Simulation summary

MgZnO2 (Pmc21) with 6.25% of the Zn sites occupied by Sb (1.3×10²¹ cm⁻³) (ordered-alloy crystal, periodically repeated neutral dopant, fixed undoped r2SCAN cell, mirror-only (m) site, no spin–orbit coupling) was studied in LAK on r2SCAN geometries (remark: not checked against measurements; another form is close in energy, and other methods may prefer it), where its dopant scattering potential for electrons (rms matrix element times cell volume, between states 0.74 Å⁻¹ apart and 1.26 eV from the band edge) equals 250 eV Å³.

the surface reaction NH3_ad → NH2_ad + H_ad on Si-terminated NbSi2(10-12) in the presence of 5.9 coadsorbed N per nm² (simulation cell of 1.53 nm² in the surface plane) was studied in harmonic transition-state theory on r2SCAN+rVV10//rev-vdW-DF2 (remark: the same calculation in rev-vdW-DF2 missed its lab check on clean surfaces' barriers; the layer has a lower arrangement that the search missed; the surface itself rearranges; counts from the reactant's rearranged layer; the top may be too high, as its layer is in a higher form than the reactant's; any barrier to entering the layer is left out), where its log10 of the reaction probability per collision from the gas (300 °C, if the layer doesn't block it) equals -1.2.

rhodium interstitial in amorphous ZrO2 (charge state 0, averaged over the lowest-energy site in each cell) was studied in PBEsol on r2SCAN geometries (remark: not checked against measurements; a learned potential made the glass), where its solution energy (against bulk Rh) equals 2.54 eV and its solution energy (against a free Rh atom) equals -4.13 eV.

Within RPBE//r2SCAN+rVV10, the reaction Ti(HCOO)4* → Ti vacancy + Ti(HCOO)4(g) at a top Ti atom (originally bonded to 4 O and 2 F) on anatase TiO2(101) covered with 10.3 F per nm² (lateral cell area of 1.16 nm²) (remark: not checked against measurements) is found to have a desorption energy of the etch product of 0.94 eV.

Within r²SCAN, the V_Ga-Ca_Ga associate in monoclinic Ga2O3 (on Ga bonded to 4 O at 1.84 Å on average and Ga bonded to 6 O at 2.00 Å on average, magnetization 1 μB per cell at charge -1 and 0 μB per cell at charge -2) (remark: one charge is never the lowest (negative U); the carrier changes its orbital on the way; such barriers missed their lab check, and real ones can be far lower) is found to have a classical capture barrier from the configuration-coordinate curves (electron capture at charge -1) of 0.00 eV and a Marcus capture barrier (electron capture at charge -1) of 0.01 eV.

Within HSE06, the V_C-S_C associate in 4H-SiC (P63mc, hexagonal) (4H polytype, charge +1, spin 1/2, on the hexagonal site of C and the quasi-cubic site of C, about Cs symmetry, nucleus: C with 4 Si at 1.87 to 2.01 Å, 3.46 Å from the atom with the most spin, mean of 2 alike) is found to have an isotropic ¹³C hyperfine coupling a of 35.8 MHz, an axial ¹³C hyperfine coupling b (A∥ = a + 2b) of 4.62 MHz, a net spin on the atom (in its Voronoi cell) of 0.048 electrons, a net s spin on the atom (in its PAW sphere) of 0.006 electrons and a net p spin on the atom (in its PAW sphere) of 0.025 electrons.

The reaction GeCl2(g) + H* → GeHCl2* (insertion in a surface bond) at a surface Ge atom on H-covered Ge(001)-2×1 (2.56 nm² slab cell) was studied in transition-state theory on ωB97M-V//r2SCAN+rVV10 with a CCSD(T) cluster correction (remark: not checked against measurements), where its log10 of the rate of crossing the barrier in s⁻¹ (from the gas at 1 Torr, per free site, 300 °C) equals -5.1, its log10 of the rate of crossing the barrier in s⁻¹ (from the gas at 1 Torr, per free site, 400 °C) equals -4.1, its log10 of the rate of crossing the barrier in s⁻¹ (from the gas at 1 Torr, per free site, 500 °C) equals -3.3, its log10 of the rate constant of crossing the barrier in s⁻¹ (from the adsorbed state, 300 °C) equals 1.1, its log10 of the rate constant of crossing the barrier in s⁻¹ (from the adsorbed state, 400 °C) equals 2.8 and its log10 of the rate constant of crossing the barrier in s⁻¹ (from the adsorbed state, 500 °C) equals 4.1.

Within HSE06, the Ta_Hf-C_O associate in ferroelectric orthorhombic HfO2 (charge 0, spin 1/2, on the O site with 3 Hf at a mean 2.10 Å, about C1 symmetry, nucleus: O with 2 Hf at 2.05 to 2.16 Å and 1 Ta at 2.11 Å, 2.69 Å from the atom with the most spin) (remark: this charge is never the stable one; the electron may be partly the host's own) is found to have a net p spin on the atom (in its PAW sphere) of 0.029 electrons.